DFT results

| formula | case | method | remark | (+1/0) charge transition level above the a-InGaZnO4 VBM [eV] |
|---|---|---|---|---|
| V_O defect in the interface region of a-SiO2 on a-InGaZnO4 | 1.3 Å into the amorphous InGaZnO4 from interface 1, at a site bonded to 1 Ga + 2 In | HISS | one site in one model; a metastable level in HSE06; the glass itself may hold the carrier; not converged with the cell's size; the same calculation in HSE06 missed its lab check | 2.67 |